DFT results

| Crystal | Symmetry | Functional | Result |
|---|---|---|---|
| CaAu2Al | Pnma | r2SCAN meta-GGA | D(E_F) 0.32 per eV per atom |
| LaMgNi | P-62m | r2SCAN meta-GGA | La 5d PDOS per atom integrated over occupied states 2.7; occupied La 5d band centre relative to E_F -1.82 eV; La 4f PDOS per atom integrated over occupied states 0.2; occupied La 4f band centre relative to E_F -1.26 eV; Ni 3d PDOS per atom integrated over occupied states 9.0; occupied Ni 3d band centre relative to E_F -1.66 eV |
| YCuTe2 | P2/m | r²SCAN+rVV10 | C44 30.9 GPa; C55 11.0 GPa; C66 25.1 GPa; C15 6.3 GPa; C25 3.9 GPa; C35 -4.7 GPa |
| Ca3Zn4Ge4 | Immm | r2SCAN meta-GGA | D(E_F) 0.15 per eV per atom |